First-principles data

At the r2SCAN+rVV10 level, the band of the antisymmetric N-H stretch of weakly hydrogen-bonded NH2 bonded to Al (6 modes per cell) on (3 NH₂ + NH₃)/AlN(0001) with one adsorbate atop every surface Al (1.0 nm² surface cell) (remark: the slab has an unscreened polarization field; rough for a hydrogen-bonded group) shows an anharmonic vibrational frequency in the Morse approximation of 3419 cm-1.
At the r2SCAN+rVV10 level, the band of the N-H stretch of hydrogen-bonded NH2 bonded to two Si (the lower in wavenumber of 2 such; one mode per cell) at the reacting site after the step N-H* + MoCl5 → N-MoCl4* + HCl on β-Si₃N₄(0001) surface terminated with 6.0 NH₂ and 6.0 NH per nm² (1.5 nm² surface cell) (remark: such values missed their lab check in r2SCAN+rVV10; the product may have lower forms; rough for a hydrogen-bonded group) shows an anharmonic vibrational frequency in the Morse approximation of 2666 cm-1.
At the r2SCAN+rVV10 level, the band of the O-H stretch of hydrogen-bonded OH bonded to Si (the 3rd highest in wavenumber of 3 such; one mode per cell) at the reacting site before the step O-H* + O-Hf(C5H5)(NMe2)2* → (O)2Hf(C5H5)(NMe2)* + HNMe2 (earlier: HfCp(NMe2)3 binds at O-H and loses NMe2 as HNMe2) on amorphous SiO2 with 4.1 OH per nm² (1.5 nm² cell) (remark: such values missed their lab check in r2SCAN+rVV10; one small patch, and a learned potential made the glass; rough for a hydrogen-bonded group) shows an anharmonic vibrational frequency in the Morse approximation of 2736 cm-1.
At the r2SCAN+rVV10 level, the band of the O-H stretch of weakly hydrogen-bonded OH bonded to three Mg (one mode per cell) at the reacting site after the step O-H* + MoO2Cl2 → O-MoO2Cl* + HCl on hydroxylated MgO(111), with 13.1 bridging OH per nm² (0.9 nm² surface cell) (remark: such values missed their lab check in r2SCAN+rVV10; the product may have lower forms; rough for a hydrogen-bonded group) shows an anharmonic vibrational frequency in the Morse approximation of 3586 cm-1.
At the r2SCAN+rVV10 level, the band of the O-H stretch of weakly hydrogen-bonded OH bonded to two Al (one mode per cell) at the reacting site after the step O-H* + HfI4 → O-HfI3* + HI on hydroxylated α-Al₂O₃(0001) surface with 15.3 bridging OH groups per nm² (1.4 nm² surface cell) (remark: such values missed their lab check in r2SCAN+rVV10; the product may have lower forms; rough for a hydrogen-bonded group) shows an anharmonic vibrational frequency in the Morse approximation of 3543 cm-1.
At the r2SCAN+rVV10 level, the band of the O-H stretch of weakly hydrogen-bonded OH bonded to three In (the lower in wavenumber of 2 such; one mode per cell) at the reacting site after the step O-H* + HfCl4 → O-HfCl3* + HCl on hydroxylated bixbyite-type In₂O₃(111) (3.4 bridging OH nm⁻²) (1.8 nm² surface cell) (remark: such values missed their lab check in r2SCAN+rVV10; the product may have lower forms; rough for a hydrogen-bonded group) shows an anharmonic vibrational frequency in the Morse approximation of 3345 cm-1.
At the r2SCAN+rVV10 level, the band of the N-H stretch of hydrogen-bonded NH bonded to three Ga (6 modes per cell) on GaN(10-10), with one F on each top Ga and one H on each top N (1.0 nm² surface cell) (remark: rough for a hydrogen-bonded group) shows an anharmonic vibrational frequency in the Morse approximation of 3198 cm-1.
At the r2SCAN+rVV10 level, the band of the O-H stretch of hydrogen-bonded OH bonded to two Hf (one mode per cell) at the reacting site after the step O-H* + SiMe3Cl → O-SiMe3* + HCl on hydroxyl-terminated monoclinic HfO₂(1̄11) with 2.3 terminal and 2.3 bridged OH per nm² (1.3 nm² surface cell) (remark: such values missed their lab check in r2SCAN+rVV10; the product may have lower forms; rough for a hydrogen-bonded group) shows an anharmonic vibrational frequency in the Morse approximation of 3224 cm-1.